Calculated properties

At the r²SCAN+U level, the (010) facet of triclinic V4OF11 [P1] (terminated by 2 F, with V2OF beneath, from the bulk band edges) shows an ionisation energy of 7.6 eV.
At the HSE06 level, the (110) facet of cubic cobalt antimony sulfide [P213] (terminated by half a plane of S, with Co beneath, from the bulk band edges) shows an ionisation energy of 5.5 eV.
Experimentally, the (100) surface of GaP (F-43m) has an ionisation energy of 5.65 eV ((100) face, cleaned and annealed surface, UV photoemission). At the r2SCAN level, the (100) facet of 3C-gallium(III) phosphide (terminated by half a plane of Ga, with P beneath, from the bulk band edges) shows an ionisation energy of 5.1 eV.
According to r2SCAN, the (0001) surface of BaTa2V2O11 [R-3m] (ending in half a plane of Ba over O, from the bulk band edges) has an ionisation energy of 5.6 eV.
At the r²SCAN+U level, the (101) surface of Gd2NiO4 [I4/mmm] (ending in NiO over O, from the bulk band edges) shows an ionisation energy of 4.1 eV.
At the r2SCAN level, the (001) surface of Hf2NiRuSb2 [I-42d] (ending in Ru (out of NiRu) over Hf2Sb2, from the bulk band edges) shows an ionisation energy of 4.0 eV.
At the r²SCAN+rVV10 level, the (001) surface of AlPSe3S [P1] (ending in half a plane of P over SeS, from the bulk band edges) shows an ionisation energy of 6.3 eV.
At the r2SCAN level, the (110) facet of orthorhombic KAuS5 [Ibam] (terminated by 2 S, with half a plane of K and S beneath, from the bulk band edges) shows an ionisation energy of 5.2 eV.
At the r²SCAN+U level, the (110) facet of cubic ZnMo2O4 [Fd-3m] (terminated by MoO1.5 (out of MoO2), with ZnMoO2 beneath, from the bulk band edges) shows an ionisation energy of 4.5 eV.
At the r²SCAN+rVV10 level, the (001) surface of Sb4Se3S3 [P21/m] (ending in Se over Sb and Se, from the bulk band edges) shows an ionisation energy of 5.4 eV.
At the r2SCAN level, the (10-10) facet of hexagonal yttrium scandate [P63/mmc] (ScO2-terminated, with Y2O2 beneath, from the bulk band edges) shows an ionisation energy of 5.8 eV.
At the r²SCAN+U level, the (001) facet of tetragonal Ba2NiF6 [I4/mmm] (terminated by half a plane of Ba, with F beneath, from the bulk band edges) shows an ionisation energy of 5.9 eV.
At the r2SCAN level, the (10-10) facet of trigonal Na2BaMg(PO4)2 [P-3] (terminated by half a plane of BaMg, with O beneath, from the bulk band edges) shows an ionisation energy of 5.1 eV.
According to r²SCAN+U, the (210) facet of cubic perovskite potassium manganese trifluoride (MnF2-terminated, with KF beneath, from the bulk band edges) has an ionisation energy of 5.0 eV.
At the r2SCAN level, the (011) facet of orthorhombic AgNb3O8 [Ibam] (O-terminated, with O beneath, from the bulk band edges) shows an ionisation energy of 7.5 eV.
At the HSE06 level, the (01-12) facet of rhombohedral WMoF6 [R-3] (terminated by 2 F, with WMo beneath, from the bulk band edges) shows an ionisation energy of 5.7 eV.
At the HSE06 level, the (103) facet of tetragonal Sr3Ga2O6 [I4/mmm] (O-terminated, with Sr beneath, from the bulk band edges) shows an ionisation energy of 6.0 eV.
At the HSE06 level, the (101) facet of tetragonal CdZnTe2 [I-42d] (terminated by half a plane of Te, with Zn beneath, from the bulk band edges) shows an ionisation energy of 6.1 eV.
At the HSE06 level, the (001) facet of triclinic CsBi2Br7 [P-1] (Br-terminated, with Br and Bi beneath, from the bulk band edges) shows an ionisation energy of 7.6 eV.
According to HSE06, the (110) facet of monoclinic SrZnTi2O6 [C2/c] (O-terminated, with Sr beneath, from the bulk band edges) has an ionisation energy of 7.0 eV.
At the r2SCAN level, the (001) facet of monoclinic Al2Ge2O7 [C2/c] (Al-terminated, with 2 O beneath, from the bulk band edges) shows an ionisation energy of 7.2 eV.
At the HSE06 level, the (001) facet of orthorhombic BaAg2Te2 [Pnma] (BaTe-terminated, with Ag beneath, from the bulk band edges) shows an ionisation energy of 3.8 eV.
At the HSE06 level, the (10-1) surface of Ga3AlN4 [Cm] (ending in GaAlN2 over Ga2N2, from the bulk band edges) shows an ionisation energy of 6.5 eV.
At the HSE06 level, the (107) facet of tetragonal BaSr3Bi2O [I4mm] (Bi-terminated, with Sr (out of SrO) and Sr beneath, from the bulk band edges) shows an ionisation energy of 4.2 eV.
At the HSE06 level, the (100) surface of CrAsO4 [Imma] (ending in 2 O (out of 3 O) over 2 O, Cr2As2, 2 O, 3 O and CrAsO2, from the bulk band edges) shows an ionisation energy of 8.5 eV.
At the r2SCAN level, the (111) facet of monoclinic GdCu2O4 [C2/c] (Cu-terminated, with O beneath, from the bulk band edges) shows an ionisation energy of 4.8 eV.
According to HSE06, the (101) surface of SrCuF4 [I4/mcm] (ending in F over Cu, from the bulk band edges) has an ionisation energy of 9.0 eV.
At the r2SCAN level, the (211) surface of Mg4P6N12S [I-43m] (ending in half a plane of N over 2 P, from the bulk band edges) shows an ionisation energy of 7.3 eV.
At the r2SCAN level, the (100) facet of half-Heusler LiCdAs (terminated by half a plane of LiCd, with As beneath, from the bulk band edges) shows an ionisation energy of 3.5 eV.
According to r2SCAN, the (100) surface of BaCa4Cu2N4 [P4/ncc] (ending in half a plane of Ba over CaN, from the bulk band edges) has an ionisation energy of 1.9 eV.
According to r2SCAN, the (01-11) facet of hexagonal perovskite Ba5Nb4O15 (BaO2-terminated, with O beneath, from the bulk band edges) has an ionisation energy of 6.0 eV.
According to r²SCAN+rVV10, the (010) facet of orthorhombic Ba4GeSiS8 [Pmc21] (Ba-terminated, with 2 S beneath, from the bulk band edges) has an ionisation energy of 4.8 eV.